{"formula": "orthorhombic MnCo2B2", "sg": "Cmmm", "xc": "r2SCAN", "mass density [g/cm^3]": 7.00, "decomposition energy (negative if stable) [meV/atom]": 157, "E_coh [eV atom⁻¹]": 5.20, "density of states at the Fermi energy [per eV per atom]": 0.22}
{"formula": "tetragonal BaBiS2F", "sg": "P4/nmm", "xc": "r²SCAN+rVV10", "mean atomic volume [A^3/atom]": 24}